DFT results

1. ScIn2AlN4(100) surface (I-4), slab thickness = 12.0 Å: DFT (r2SCAN) electron affinity 5.03 eV
2. Sc3Pt2Ga3(10-10) surface (P-62m), slab thickness = 12.2 Å: DFT (r2SCAN) work function 3.65 eV
3. Ba2CrO3F (P4/nmm), neutral barium-site vacancy (VBa) (next to 9 O), simulation box of 28 atoms: DD-r²SCANH calculated largest energy gap near the Fermi level 0.652 eV, calculated gap between the highest occupied and lowest unoccupied levels 0.000 eV, total magnetic moment per cell 10 μB, max. atomic spin moment m_s 2.833 μB
4. Ti2Ir2Co2GaAl (P-4m2), manganese on the titanium site (MnTi) (site 1 of 2), on 1 of 8 sublattice sites: DFT (r2SCAN) a-axis lattice constant 4.235 Å, unit-cell edge length c 5.977 Å, average of the 8 shortest interatomic distances from the doping site 2.592 Å, volume change per atom -0.527 %
5. Fe5Pt2PdNi2 (P4/mmm): DFT (PBEsol) magnetization M 1.62 μ_B/atom
6. CdSnO2 (P1), neutral tin-site vacancy (VSn) (site 1 of 3), 24-atom supercell, elemental reference states: rev-vdW-DF2 defect formation enthalpy ΔH_f 5.49 eV
7. RbKZn2P2 (P-3m1): DFT (PBEsol) average volume per atom 24.6 Å3/atom
8. Co5Pt3Pd2 (P4/mmm): DFT (LDA) average DOS within approximately ±0.4 eV of the Fermi level 1.315 states/eV per atom, DOS spin polarization near E_F -59.30 %, max. atomic spin moment m_s 1.837 μB